| Formula | Space group | System | Theory | Remark | EA [eV] |
|---|---|---|---|---|---|
| PrB3O6 | C2/c | (110) surface, ending in O over O and B, from the bulk band edges | r2SCAN | 4f levels left out | 1.71 |
| Cu(OH)F | P21/c | (010) surface, ending in OH over CuF, from the bulk band edges | r²SCAN+rVV10 | - | 4.94 |
| YAsTe(102) slab | Pnma | outermost layer half a layer of As, subsurface Te, from the bulk band edges | r²SCAN+rVV10 | - | 5.08 |
| TiV$_2$O$_4$(311) slab | Fd$\bar{3}$m | outermost layer half a layer of V, subsurface 4 O, from the bulk band edges | HSE06 | - | 2.13 |
| CuBS2 | P21 | (100) surface, ending in S over Cu, from the bulk band edges | r2SCAN | - | 4.30 |
| Cs2CrH4F10 | P21/c | (011) surface, ending in HF (out of HF2) over F (out of HF2) and CsH2F, from the bulk band edges | r²SCAN+U | - | 6.58 |
| orthorhombic zirconium(IV) nitride(101) slab | - | outermost layer ZrN, subsurface N, from the bulk band edges | HSE06 | - | 3.14 |
| cristobalite-like germanium diselenide(101) slab | I$\bar{4}$2d | outermost layer half a layer of Se, subsurface Se and Ge, from the bulk band edges | HSE06 | - | 3.92 |